Simulation summary

With HSE06, we obtain for TiFeN (space group P4/nmm) (remark: without LO-TO splitting) a highest optical phonon frequency at Γ of 600 cm^-1.

With r2SCAN, we obtain for Y2PbC (space group P63/mmc) (on the lattice of Y2SnC) a theoretical band gap Eg of 0.00 eV.